Calculated properties

| Compound | Symmetry | Method | Crystallographic density Dx [g/cm3] | ΔE vs. competing phases [meV per atom] |
|---|---|---|---|---|
| brannerite-type CuV2O6 | C2/m, no. 12 | r2SCAN+U+rVV10 | 4.55 | -24 |